| formula | case | method | remark | result |
|---|---|---|---|---|
| elementary step CH₃CH₂OH* ⟶ CH₃CH₂O* + H* on an Ir(111) surface precovered with hexafluoroacetylacetonate at 1.9 nm⁻² | 1.61 nm² cell, hfac: hexafluoroacetylacetonate | rev-vdW-DF2 | this method missed its lab check on clean surfaces' barriers; any barrier to entering the layer is left out | apparent activation barrier, referenced to the gas-phase reactant -0.06 eV |
| reaction Rh(acac)(cod)* → Rh(cod)* + acac* on Rh(111) precovered with 10.2 Si per nm² | 1.57 nm² cell, acac: acetylacetonate, cod: 1,5-cyclooctadiene | r2SCAN+rVV10//rev-vdW-DF2 | the same calculation in rev-vdW-DF2 missed its lab check on clean surfaces' barriers; only an estimate, as no saddle converged; the slab's lower magnetic state isn't used | apparent activation barrier, referenced to the gas-phase reactant -3.97 eV |
| RuOF₄* → RuOF₃* + F* on Ru(0001) precovered with 13.8 Al/nm² | 1.02 nm² of surface per periodic cell | RPBE//rev-vdW-DF2 | further bonds break past the saddle | apparent activation barrier, referenced to the gas-phase reactant -6.10 eV; ΔE_a,app (covered − clean), with gas-phase reference states -3.26 eV |
| reaction MoH2(EtCp)2* → MoH2(cyclo[C(CHCH3)CHCHCHCH])(EtCp)* + H* on Mo(110) precovered with 9.1 O per nm² | 1.75 nm² of surface per periodic cell | rev-vdW-DF2 | this method missed its lab check on clean surfaces' barriers | apparent activation barrier, referenced to the gas-phase reactant -3.17 eV; ΔE_a,app (covered − clean), with gas-phase reference states 1.29 eV |